Calculated properties

LDA run on a bilayer of GaSe-type Ga2SSe (S-Ga-Ga-Se from the bottom) on HfS2 sliding from AbC AbbA to AbC BccB stacking, sites lettered from the bottom, anions in capitals, strained to a common lattice (remark: not checked against measurements) finished: lattice const. = 3.593 Å, change in the electrostatic potential step (top vacuum minus bottom vacuum) = -5.3 mV, switchable out-of-plane polarization P_2D (half the absolute change in dipole per area) = 0.023 pC/m, sliding barrier height leaving AbC AbbA stacking = 25.50 meV per unit cell, activation energy for interlayer sliding per unit area from AbC AbbA stacking = 2.281 meV/Å^2, sliding barrier out of AbC BccB stacking = 5.51 meV per unit cell